Calculated properties

1. monoclinic hafnium oxide, F–N defect pair (F_{i}–N_{O}), charge -1, spin 1/2, on the O site with 3 Hf at a mean 2.08 Å, about C1 symmetry, nucleus: Hf with 7 O at 2.04 to 2.25 Å, 4.37 Å from the atom with the most spin: r2SCAN on HSE06 geometries (remark: this charge is never the stable one; the isotropic part lacks core polarization) ¹⁷⁷Hf Fermi contact hyperfine interaction 8.40 MHz, dipolar ¹⁷⁷Hf hyperfine coupling constant T (A∥ = a_iso + 2T) 1.14 MHz